Computed values

Within SevenNet-l3i5+D3(BJ) (machine-learned potential), Cu$_{2}$TeF$_{6}$ [P$\bar{3}$1m] (remark: doubtful: the cell is unstable against strain in DFT) is found to have a C$_{11}$ of 74.53 GPa, a C$_{12}$ of 65.44 GPa, a C$_{13}$ of 65.61 GPa, a C$_{33}$ of 73.17 GPa and a C$_{44}$ of -12.72 GPa.

PbBi$_{2}$SnO$_{6}$ [R3] was studied in r2SCAN meta-GGA (remark: doubtful: the cell is unstable against strain in DFT), where its C$_{11}$ equals 121.9 GPa, its C$_{12}$ equals 129.7 GPa, its C$_{13}$ equals 41.36 GPa, its C$_{33}$ equals 59.81 GPa and its C$_{44}$ equals 11.12 GPa.

AgH3N3C3O3Cl [R3m] was studied in MACE-MPA-0 (machine-learned potential), where its C$_{11}$ equals 40.67 GPa, its C$_{12}$ equals 29.18 GPa, its C$_{13}$ equals 9.39 GPa, its C$_{33}$ equals 29.63 GPa and its C$_{44}$ equals -1.23 GPa.

Within PET-OMat-S (machine-learned potential), MoNbAl$_{2}$ [P4/mmm] (remark: doubtful: the cell is unstable against strain in DFT) is found to have a C$_{11}$ of 158.8 GPa, a C$_{12}$ of 219.0 GPa, a C$_{13}$ of 110.8 GPa, a C$_{33}$ of 237.4 GPa and a C$_{44}$ of 87.22 GPa.

Mg$_{3}$GeSe$_{4}$ [I$\bar{4}$2m] was studied in PET-OMAD-S (machine-learned potential), where its C$_{11}$ equals 47.56 GPa, its C$_{12}$ equals 41.31 GPa, its C$_{13}$ equals 41.94 GPa, its C$_{33}$ equals 44.57 GPa and its C$_{44}$ equals -12.20 GPa.

Nb$_{3}$Ru$_{2}$Cu [P4/mmm] was studied in PET-MAD-S 1.6 (machine-learned potential) (remark: doubtful: the cell is unstable against strain in DFT), where its C$_{11}$ equals 202.0 GPa, its C$_{12}$ equals 207.7 GPa, its C$_{13}$ equals 172.4 GPa, its C$_{33}$ equals 207.3 GPa and its C$_{44}$ equals 50.20 GPa.

Within MACE-MPA-0 (machine-learned potential), La$_{3}$RuZn$_{2}$ [P4/mmm] is found to have a C$_{11}$ of 64.58 GPa, a C$_{12}$ of 37.51 GPa, a C$_{13}$ of 40.45 GPa, a C$_{33}$ of 58.94 GPa and a C$_{44}$ of -26.80 GPa.

Ag2MnSbS4 [I-42m] was studied in MACE-MPA-0 (machine-learned potential) (remark: doubtful: the cell is unstable against strain in DFT), where its C$_{11}$ equals 59.09 GPa, its C$_{12}$ equals 50.22 GPa, its C$_{13}$ equals 44.41 GPa, its C$_{33}$ equals 46.82 GPa and its C$_{44}$ equals 7.35 GPa.

Y$_{2}$Pt$_{6}$B [Fm$\bar{3}$m] was studied in DFT (PBEsol) (remark: doubtful: the cell is unstable against strain in DFT), where its C$_{11}$ equals 230.5 GPa, its C$_{12}$ equals 183.1 GPa and its C$_{44}$ equals -66.03 GPa.

Within PET-OMat-S (machine-learned potential), Au$_{2}$AgNiIn$_{2}$ [P$\bar{4}$m2] (remark: doubtful: the cell is unstable against strain in DFT) is found to have a C$_{11}$ of 72.19 GPa, a C$_{12}$ of 83.32 GPa, a C$_{13}$ of 77.36 GPa, a C$_{33}$ of 95.53 GPa and a C$_{44}$ of 11.38 GPa.

BaSbSi [P$\bar{6}$m2] was studied in PET-OMat-S (machine-learned potential), where its C$_{11}$ equals 53.29 GPa, its C$_{12}$ equals 61.42 GPa, its C$_{13}$ equals 8.77 GPa, its C$_{33}$ equals 44.55 GPa and its C$_{44}$ equals 19.63 GPa.

Within DFT (PBEsol), La$_{3}$Pb$_{2}$Ga [P$\bar{3}$m1] (remark: doubtful: the cell is unstable against strain in DFT) is found to have a C$_{11}$ of 55.77 GPa, a C$_{12}$ of 59.76 GPa, a C$_{13}$ of 47.18 GPa, a C$_{33}$ of 64.91 GPa and a C$_{44}$ of -13.32 GPa.

Within DFT (PBEsol), Ag$_{2}$SbAlTe$_{4}$ [I$\bar{4}$] (remark: doubtful: the cell is unstable against strain in DFT) is found to have a C$_{11}$ of 52.05 GPa, a C$_{12}$ of 40.11 GPa, a C$_{13}$ of 40.39 GPa, a C$_{33}$ of 53.60 GPa and a C$_{44}$ of -13.54 GPa.

Within PET-OMat-S (machine-learned potential), Ga$_{2}$Al$_{3}$As$_{4}$N [R3m] (remark: doubtful: the cell is unstable against strain in DFT) is found to have a C$_{11}$ of 59.21 GPa, a C$_{12}$ of 108.3 GPa, a C$_{13}$ of 37.16 GPa, a C$_{33}$ of 161.5 GPa and a C$_{44}$ of 29.76 GPa.

LuHf$_{2}$NbO$_{8}$ [I$\bar{4}$] was studied in MACE-MPA-0 (machine-learned potential), where its C$_{11}$ equals 357.6 GPa, its C$_{12}$ equals 112.2 GPa, its C$_{13}$ equals 87.79 GPa, its C$_{33}$ equals 311.7 GPa and its C$_{44}$ equals 27.95 GPa.

KZnSb [F-43m] was studied in PET-OMat-S (machine-learned potential), where its C$_{11}$ equals 61.45 GPa, its C$_{12}$ equals 6.59 GPa and its C$_{44}$ equals -4.83 GPa.